non-crystalline InGaZnO4, Ga atom (bonded to 4 O; 2.84 Å from the defect) at interstitial H (charge +1; as a hydroxyl; nearest metals In at 2.5 Å, Zn at 2.5 Å, Zn at 2.5 Å, Ga at 2.8 Å and Zn at 3.1 Å); DFT (r2SCAN) (remark: such values missed their lab check; a learned potential made the glass); ⁷¹Ga QCC (C_Q): 15.0 MHz; quadrupolar asymmetry: 0.53
zinc-blende GaAs (space group F-43m), Os on Ga's site, charge 0, spin 1/2, about C3v symmetry, nucleus: As with 4 Ga at 2.45 Å, 6.12 Å from the atom with the most spin, mean of 3 alike; PBEsol on HSE06 geometries (remark: sensitive to the k-mesh); atomic spin population (Voronoi partitioning): 0.011 electrons
zinc blende InSb (space group F-43m, No. 216), I on the Sb site, with the pure elements as reservoirs; hybrid DFT (HSE06) (remark: an unsure finite-size correction; not checked against measurements); energy of defect formation with the Fermi level at the gap centre: 0.17 eV; most stable charge state with the Fermi level at midgap: 2 e; E_f(q = +2, EF = E_VBM): -0.19 eV
β-Si3N4 (space group P63/m), Ge on Si's site next to P on Si's site, net spin 1 μB at charge 0 and 0 μB at charge -1, in a metastable form at charge 0; HISS (remark: one charge is never the lowest (negative U); it has rearranged away from the named sites; one vibration describes it poorly; such values missed their lab check); dimensionless Huang–Rhys coupling constant S for the defect relaxing in charge state 0 from its charge -1 geometry: 29; ħΩ (charge 0, 0/-1 configuration coordinate): 68 meV; dimensionless Huang–Rhys coupling constant S for the defect relaxing in charge state -1 from its charge 0 geometry: 69; ħΩ (charge -1, 0/-1 configuration coordinate): 46 meV; PL FWHM (0 K, hole capture, initial charge -1): 0.55 eV
HfB2 (space group P6/mmm, No. 191), vacancy-mediated Fe diffusion, on Hf's site, paired with a vacancy of Hf; DFT (r2SCAN) (remark: not checked against measurements; may not be converged with the cell's size); solute–vacancy binding energy (positive = attractive): -0.08 eV
Hf_Ti in TiSi(210) (Si/Ti-terminated, site depth 0.4 Å), axes b < c < a; r2SCAN+rVV10 on rescaled rev-vdW-DF2 geometries (remark: the same calculation in rev-vdW-DF2 missed its lab check on pure metals); substitution energy E_sub (Hf on the Ti site, elemental solid reference states): 0.10 eV; segregation energy ΔE_seg referenced to a like site 5.1 Å beneath the surface (negative values favour this site): 0.02 eV
Ga at the Σ3 (111)[1-10] symmetric tilt grain boundary of bcc Mo, one solute atom per 0.69 nm²; DFT (r2SCAN) (remark: not checked against measurements); E_seg^FS (substitutional site in bulk Mo → as-cleaved surface site, negative = bound): -0.64 eV
VN (space group P-6m2), Zn migration by the vacancy mechanism, on V's site, paired with a vacancy of V, rich limits set by the pure elements or spontaneous vacancies, ignoring other compounds; PBEsol on r2SCAN geometries (remark: the same calculation in r2SCAN missed its lab check; a structure wasn't relaxed in its final electronic state; diffusion in real samples may be far faster); V-rich activation energy for diffusion via equilibrium vacancies: 7.06 eV; N-rich activation energy for diffusion via equilibrium vacancies: 4.31 eV
the gas-phase ion-pair formation e⁻ + TeMe(OSiMe3) → Te(OSiMe3)⁻ + CH3⁺ + e⁻; r2SCAN-D4//ωB97X-D3(BJ) (remark: not checked against measurements); thermochemical threshold Eth(0 K): 10.26 eV
reaction Ru(acac)3* + H* → Ru(acac)2* + Hacac* on Al/Ru-terminated RuAl(110), Hacac: acetylacetone (enol), acac: acetylacetonate; rev-vdW-DF2 (remark: this method missed its lab check; the path may rise further; the barrier may be far too high, as the path may not begin at the reactant's lowest pose; only an estimate, as no saddle converged); Ea relative to separately adsorbed reactants: 2.18 eV
Ni2Si (space group Pnma, No. 62), vacancy-mediated Zr diffusion, on Ni's site, paired with a vacancy of Ni, axes b < a < c; DFT (r2SCAN) (remark: not checked against measurements); solute–vacancy binding energy (positive = attractive): 0.46 eV
threefold-coordinated Si atom with one dangling bond and three O neighbours, near the interface between SiO2 and Si0.75Ge0.25(110) strained to the Si lattice, 4.3 Å into the amorphous SiO2 from interface 2, total charge 0, reaction: Si-F + H2O → Si-OH + HF; r2SCAN+rVV10 (remark: one path at one site in one model; not checked against measurements); forward reaction barrier: 1.29 eV; reverse barrier: 0.75 eV; reaction energy: 0.54 eV
hydroxylated monoclinic HfO2(001), with 7.6 bridging OH per nm², then modified (OH replaced by Cl: 0.9 per nm²), recoil ejection of Cl from the surface, kick along the outward normal to the Cl atom, which has 2 Cl-Hf bonds to the surface and is outermost, 1.06 nm² cell at 0 K, one trajectory after a recoil of 6.525 eV; r2SCAN molecular dynamics; elevation of Cl relative to its starting height at an elapsed time of 8.8 fs: 0.52 Å; elevation of Cl relative to its starting height at an elapsed time of 17.8 fs: 1.01 Å; elevation of Cl relative to its starting height at an elapsed time of 28.3 fs: 1.53 Å; elevation of Cl relative to its starting height at an elapsed time of 38.8 fs: 2.02 Å; elevation of Cl relative to its starting height at an elapsed time of 50.8 fs: 2.53 Å; elevation of Cl relative to its starting height at an elapsed time of 62.8 fs: 3.01 Å
one Li atom on free-standing pristine monolayer 1H-WSe2, at 6% biaxial tension, where it lands, in a periodic sheet of 81 atoms; r2SCAN+rVV10 (remark: the spin state depends on the k-mesh); HOMO energy referenced to vacuum at the atom-bearing face: -4.31 eV; LUMO energy relative to the vacuum level on the atom's side: -4.21 eV
amorphous oxide with a metal composition of In:Ga:Zn = 1:4:1, O atom (bonded to 1 In and 2 Ga; 2.98 Å from the defect) at interstitial H (charge -1; as H on metal; nearest metals Ga at 1.8 Å, In at 1.9 Å, Ga at 2.2 Å, Ga at 3.2 Å and Ga at 3.3 Å); DFT (r2SCAN) (remark: not checked against measurements; a learned potential made the glass; usually not the lowest form at this charge; includes a lasting rearrangement of the glass; without the cell's charged background, about 0.2 eV higher per unit of positive charge; with the core hole its sign may differ); initial-state contribution to the O 1s binding energy shift from the average over O atoms in the defect-free film: -0.16 eV; defect-induced initial-state shift in the O 1s binding energy of the same atom: -0.05 eV
amorphous Ta2O5 with 4.7 OH per nm², surface Ta atom (bonded to 5 O, and to N of the adsorbate; 3.8 Å below the adsorbate-free surface's top heavy atom) beside intact adsorbed aniline, coverage 0.79 per nm²; r2SCAN ΔSCF on r2SCAN+rVV10 geometries (remark: its lab check passed, but had no case like this; one small patch, and a learned potential made the glass; the surface is metastable, as it has a lower form; less sure for a transition metal in a compound); XPS chemical shift of Ta 4f7/2 from the substrate component: -0.30 eV; Ta 4f7/2 CLS in the initial-state approximation, relative to the substrate peak: -0.26 eV; relaxation contribution to the Ta 4f7/2 chemical shift with respect to the substrate peak: -0.04 eV
wurtzite GaN (space group P63mc), P on N's site next to interstitial Be, charge +1, spin 1/2, about Cs symmetry, nucleus: P with 1 Be at 2.09 Å and 4 Ga at 2.24 to 2.26 Å, part of the defect, 2.09 Å from the atom with the most spin; r2SCAN on HSE06 geometries (remark: this charge is never the stable one; the isotropic part lacks core polarization); isotropic hfcc a(³¹P): 69.4 MHz; ³¹P dipolar HFC A_dip (A∥ = A_iso + 2A_dip): 5.59 MHz
the reactant complex of the gas-phase ligand exchange Ti(N(CH3)2)2Cl2 + Al(CH3)3 → Ti(N(CH3)2)(CH3)Cl2 + Al(N(CH3)2)(CH3)2, singlet; PW6B95-D3(BJ)//ωB97X-D3(BJ) (remark: not checked against measurements); 298 K enthalpy referenced to the isolated reactants: -77.6 kJ/mol
migration of interstitial F along the Σ3 (111) symmetric tilt grain boundary about [1-10] in CsCl-structured NiAl; RPBE (remark: not checked against measurements; some host atoms leave their sites in the lowest form); activation energy for migration along [1-10]: 0.63 eV; activation energy for migration along [11-2]: 0.63 eV; minimum migration barrier over directions, relative to the bulk value: 0.32 eV; migration barrier in the easiest direction minus the bulk's, plus the segregation energy: -1.17 eV
bixbyite La2O3, B on the O site, with the pure elements as reservoirs; rev-vdW-DF2 with HSE06 band edges (remark: not checked against measurements); energy of defect formation with the Fermi level at the gap centre: 4.45 eV; most stable charge state with the Fermi level at midgap: 4 e
4H-SiC, Sc-C pair (Sc_Si–C_i), on the quasi-cubic site of Si, net spin 1 μB at charge 0 and 0 μB at charge -1, in a metastable form at charge -1; DD-r2SCAN (remark: such values missed their lab check); Eem for electron capture at q = 0 (vertical, if radiative): 0.71 eV; vertical optical ionization energy, electron to the conduction band, initial charge state -1: 1.87 eV; classical (Franck-Condon) emission energy for radiative hole capture at charge -1: 1.63 eV; vertical photoionisation energy for hole release from charge state 0: 2.79 eV
fluorinated α-Al2O3(0001), with 15.3 F per nm², ligand transfer F* + BI3 → I* + BFI2, which hands I to a top Al atom (originally bonded to 3 O and 3 F), 1.37 nm² cell; ωB97M-V//r2SCAN+rVV10 (remark: r2SCAN+rVV10 missed its lab check on barriers; a surface atom is also pulled from its site); activation energy from the adsorbed state: 2.79 eV; transition state energy with respect to the separated reactants: 2.33 eV; reverse barrier height referenced to the adsorbed products: 0.84 eV; Ea,overall (largest rise from any state to a later one, incl. desorption): 2.79 eV
second transition state in the aqueous cleavage of the Hf-O bond of Hf(OSiH3)2(OH)-OSiH3 (a cluster model of a silicate of Hf) by H2O2 (keeping its O-O bond), 3 further explicit waters, etchant at 1 mol/L, a path on which the metal first binds the new group; at this point: 2 H transfers; B3LYP-D4/C-PCM; hafnium–oxygen separation along the bond to the leaving group: 2.202 Å; imaginary frequency (absolute value): 656 1/cm
the aqueous cleavage of the Si-N bond of Si(NH2)F2-NHSiH3 (a cluster model of silicon nitride) by HF with H3PO4, 3 further explicit waters, etchant at 1 mol/L, its parts already together, an alternative to the lowest path found, associative path; ωB97M-V/C-PCM//B3LYP-D4 (remark: this method missed its lab check; ωB97M-V's Si-N barriers are far below those from measured etch rates); ΔG‡ at 25 °C (maximum rise in G from the reactants or any prior minimum): 88.4 kJ/mol
gaseous Sc(OAc)2, name: bis(acetato)scandium; ωB97M-V//ωB97X-D3(BJ) (remark: not checked against measurements); IE_ad: 5.61 eV
α-cristobalite SiO2(101) surface with 4.9 single silanol groups per nm², Sb atom (in C2H7NSSb; bonded to N and S, and to O of the surface) of the adsorbed product of the step O-Sb(NMe2)2* + H2S → O-Sb(NMe2)(SH)* + HNMe2 (earlier: Sb(NMe2)3 binds at O-H and loses NMe2 as HNMe2), coverage 0.61 per nm²; r2SCAN on r2SCAN+rVV10 geometries (remark: the product may have lower forms; less sure, as electrons probably drifted into a level that the hole pulls down); Bader charge on Sb in the core-hole state, including the charge of the hole: 1.83 e; change in adsorbate Bader electron population from the ground state to the core-hole state (overestimates electron transfer): 0.21
second transition state in the aqueous cleavage of the Si-O bond of Si-OH at a corner of the cube Si8O12, whose other corners bear H (a cluster model of SiO2) by H3PO4, 3 further explicit waters, etchant at 1 mol/L, associative path; at this point: 3 H transfers; ωB97M-V/SMD//B3LYP-D4 (remark: a structure keeps a stray imaginary mode; the vibrations don't confirm a saddle); Wiberg bond index (WBI) for the Si-O bond to the departing group: 0.58; IAO-derived charge of the silicon center: 1.90 e; intrinsic atomic orbital (IAO) charge of the departing oxygen: -0.73 e
one Cs atom on free-standing monolayer 1H-MoSe2 with O in place of one Se of the upper face, where it lands from above; r2SCAN+rVV10; net atomic charge of Cs from Bader analysis: 0.89 e; shortest cesium–oxygen distance: 2.78 Å; shortest cesium–selenium distance: 3.82 Å
SiH3CH3* → CH3* + SiH3* step on MnP-type RhSi(011) (setting b < a < c) with Si termination and 12.6 Si atoms nm⁻² of precoverage, 1.58 nm² cell; harmonic transition-state theory on r2SCAN+rVV10//rev-vdW-DF2 (remark: the same calculation in rev-vdW-DF2 missed its lab check on clean surfaces' barriers; the search may have missed a lower arrangement of the layer); log10 of the forward rate constant in s⁻¹ at 200 °C: -6.0; log10 of the forward rate constant in s⁻¹ at 300 °C: -3.0; log10 of the forward rate constant in s⁻¹ at 400 °C: -0.9; log10 of the reverse rate constant in s⁻¹ at 300 °C, per site at unit coverages: -11.4; log10 γ at 300 °C, γ = reaction probability per gas-surface collision: -15.1
amorphous oxide with a metal composition of In:Ga:Zn = 1:1:4, O atom (neighbours Zn at 1.90 Å (which has 4 O), Zn at 1.95 Å (4 O), Zn at 1.97 Å (4 O), Zn at 2.10 Å (4 O); 3.32 Å from the defect) at an O vacancy with one H 2.2 Å away (charge 0; as H on metal; the missing O was bonded to 4 Zn; the metals nearest to the vacant site are Zn at 1.5 Å, Zn at 2.3 Å, Zn at 2.9 Å, Zn at 3.1 Å and Zn at 3.2 Å); LAK on r2SCAN geometries (remark: a learned potential made the glass; it may ionize in a larger cell; this form is never the stable one in HSE06); Ns↑ − Ns↓ in the atom's PAW sphere: 0.005 electrons; p contribution to the atom's net spin in its projector augmented-wave (PAW) sphere: 0.035 electrons
the reaction CH3CH(CH3)OH* → CH3C(CH3)OH* + H* on Ir(111) precovered with 7.8 CO per nm², 1.03 nm² cell; optB88-vdW//rev-vdW-DF2 (remark: the same calculation in rev-vdW-DF2 missed its lab check on clean surfaces' barriers; the barrier may be too high, as the path starts above the reactants' lowest state; the layer rearranges into a higher form than its reference, and a lower one may exist; the barrier may be too low, as DFT didn't follow the whole path; any barrier to entering the layer is left out); TS energy vs. gas-phase reactant: 0.12 eV
interstitial F atom in the subsurface layers of the Ni/Si-terminated NiSi(010) slab, axes b < a < c, 1.7 F atoms/nm², most stable site up to 2.15 Å deep; RPBE on rescaled rev-vdW-DF2 geometries (remark: the same calculation in rev-vdW-DF2 missed its lab check on pure metals; metastable, as a structure with a displaced host atom lies lower); absorption energy E_abs of F referenced to HF(g) − 1/2 H2(g) (negative when exothermic): 2.67 eV; energy relative to adsorbed F: 4.05 eV